DFT results

crystal	system	theory	remark	result
N-doped amorphous In-Zn-O (one N_O, In:Zn = 1:5)	EF = CBM, chemical-potential references ½N₂, ½O₂	hybrid DFT (HSE06)	a learned potential made the glass; not checked against measurements, and a related check on crystals missed; a single hole may be bound too weakly	standard deviation of the defect formation energy across sites (q = 0) 0.13 eV
substitutional N at the O site in a-InGaZnO with In:Ga:Zn = 2:1:2	EF = CBM, chemical-potential references ½N₂, ½O₂	HISS	a learned potential made the glass; not checked against measurements, and a related check on crystals missed	standard deviation of the defect formation energy across sites (q = +1) 0.54 eV; standard deviation of the defect formation energy across sites (q = -1) 0.34 eV
substitutional N at the O site in a-InGaZnO with In:Ga:Zn = 10:1:1	EF = CBM, chemical-potential references ½N₂, ½O₂	hybrid DFT (HSE06)	a learned potential made the glass; not checked against measurements, and a related check on crystals missed; a single hole may be bound too weakly	standard deviation of the defect formation energy across sites (q = 0) 0.22 eV
N_O in a-InGaZnO₄ (cooling rate 3 K/ps)	EF = CBM, chemical-potential references ½N₂, ½O₂	DFT (r2SCAN)	a learned potential made the glass; not checked against measurements, and a related check on crystals missed	standard deviation of the defect formation energy across sites (q = +1) 0.39 eV; standard deviation of the defect formation energy across sites (q = -1) 0.31 eV
substitutional N at the O site in a-InGaZnO with In:Ga:Zn = 5:1:3	EF = CBM, chemical-potential references ½N₂, ½O₂	DD-PBE0	a learned potential made the glass; not checked against measurements, and a related check on crystals missed	standard deviation of the defect formation energy across sites (q = +1) 0.37 eV; standard deviation of the defect formation energy across sites (q = -1) 0.41 eV
oxygen vacancy in amorphous indium–gallium–zinc oxide (In:Ga:Zn atomic ratio 4:2:3)	EF at the CBM, referenced to ½O₂	hybrid DFT (HSE06)	a learned potential made the glass; not checked against measurements; some of its traps are shallow in r2SCAN, and may ionise in a larger cell	standard deviation of the defect formation energy across sites (q = 0) 0.33 eV
interstitial hydrogen in amorphous indium gallium zinc oxide (In:Ga:Zn = 1:2:1)	EF at the CBM, referenced to ½H₂	DD-PBE0	a learned potential made the glass; not checked against measurements; some of its traps are shallow in r2SCAN, and may ionise in a larger cell	standard deviation of the defect formation energy across sites (q = -1) 0.39 eV
V_OH defect (one H inside an O vacancy) in a-In-Ga-Zn-O with In:Ga:Zn = 1:1:4	EF = CBM, chemical-potential references ½O₂, ½H₂	hybrid DFT (HSE06)	a learned potential made the glass; not checked against measurements; some of its traps are shallow in r2SCAN, and may ionise in a larger cell	standard deviation of the defect formation energy across sites (q = -1) 0.47 eV
Cl-doped amorphous In-Zn-O (one Cl_O, In:Zn = 1:1)	EF = CBM, chemical-potential references ½Cl₂, ½O₂	hybrid DFT (HSE06)	a learned potential made the glass; not checked against measurements; some sites trap no further electrons	standard deviation of the defect formation energy across sites (q = +1) 0.36 eV
substitutional Cl at the O site in a-InGaZnO with In:Ga:Zn = 2:2:1	EF = CBM, chemical-potential references ½Cl₂, ½O₂	HISS	a learned potential made the glass; not checked against measurements	standard deviation of the defect formation energy across sites (q = +1) 0.83 eV
interstitial F in amorphous In-Zn-O with an In/Zn atomic ratio of 2/1	EF at the CBM, referenced to ½F₂	DD-PBE0	a learned potential made the glass; not checked against measurements	standard deviation of the defect formation energy across sites (q = -1) 0.29 eV
interstitial F in amorphous In-Ga-O with an In/Ga atomic ratio of 2/1	EF at the CBM, referenced to ½F₂	HSE06 (relaxed in HSE06)	a learned potential made the glass; not checked against measurements	standard deviation of the defect formation energy across sites (q = -1) 0.32 eV